Calculated properties

DFT-r2SCAN run on Al₃RhZr₂(20-25) surface (R-3m) finished: vacuum work function = 3.94 eV
r2SCAN+rVV10 run on Mo₅Nb(1 1 2) surface (Cmmm) finished: vacuum work function = 3.88 eV
DFT-r2SCAN run on UAl (Pmma), (011) surface finished: vacuum work function = 3.79 eV
DFT-r2SCAN run on CoFeHo(2 1 1) surface (Imma) finished: vacuum work function = 3.42 eV
DFT-r2SCAN run on GeHf(0 0 1) surface (Pnma) finished: vacuum work function = 4.07 eV
DFT-r2SCAN run on InPd₂Ti(2 1 1) surface (Fm-3m) finished: vacuum work function = 4.15 eV
DFT-r2SCAN run on Ge₂Hf₂Zr(1 1 1) surface (P4/mbm) finished: vacuum work function = 4.16 eV
DFT-r2SCAN run on Au₂LaZn₃(11-21) surface (P6/mmm) finished: vacuum work function = 3.70 eV